DFT results

Compound & Case & Method & Remark & Result \\
\hline
bare monoclinic HfO2(-111) & Cl atom (bonded to Mo, and to Hf of the surface; Cl-Mo 2.60 Å, Cl-surface Hf 2.65 Å) of intact adsorbed MoOCl4, coverage 0.76 per nm² & r2SCAN ΔSCF on r2SCAN+rVV10 geometries & not checked against measurements & Cl 2p3/2 core-level shift (CLS) from the line of Cl bound to Mo in gas-phase MoOCl$_4$ -2.03 eV; Cl 2p3/2 CLS in the initial-state approximation, relative to Cl bonded to Mo in isolated MoOCl$_4$ molecules -1.13 eV; screening contribution to the Cl 2p3/2 binding energy shift with respect to Cl bound to Mo in gaseous MoOCl$_4$ -0.90 eV \\
bare AlN(10-10) & Cl atom (bonded to Al of the surface) of reacted SiHCl3 (split into Cl2HSi (on Al and N) and Cl (on Al)), coverage 1.08 per nm² & PBEsol ΔSCF on r2SCAN+rVV10 geometries & not checked against measurements; other products may be lower & Cl 2p3/2 core-level shift (CLS) from the line of Cl bound to Si in gas-phase SiHCl$_3$ -2.68 eV \\